With r2SCAN+U+rVV10, we obtain for Fe<sub>2</sub>InBr<sub>8</sub> (Cm) a total magnetic moment per atom of 0.0 μB/atom. Calculations on Fr<sub>2</sub>ReCl<sub>6</sub> (Fm-3m) with r2SCAN+rVV10 yield a total magnetic moment per atom of 0.0 μB/atom. With r²SCAN, we obtain for La<sub>2</sub>ScMg<sub>3</sub> (P4/mmm) a total magnetic moment per atom of 0.0 μB/atom. Calculations on Y<sub>6</sub>RuIn<sub>3</sub> (P2<sub>1</sub>/m) with r²SCAN yield a total magnetic moment per atom of 0.0 μB/atom. Calculations on NiOBr (P4/nmm) with r2SCAN+U+rVV10 yield a total magnetic moment per atom of 0.0 μB/atom. Calculations on La<sub>21</sub>Co<sub>8</sub>Sn<sub>7</sub>C<sub>12</sub> (Fm-3m) with r²SCAN yield a total magnetic moment per atom of 0.1 μB/atom. Calculations on Y<sub>4</sub>GaSnO (Cmcm) with r²SCAN yield a total magnetic moment per atom of 0.1 μB/atom. Calculations on Ti5NbIn4 (P4/mmm) with r²SCAN yield a total magnetic moment per atom of 0.1 μB/atom.